First-principles data

crystal & space group & method & remark & average electron effective mass [m0] \\
\hline
WMoS2Se2 & P-6m2 & DFT (LDA) & doubtful & 0.53 \\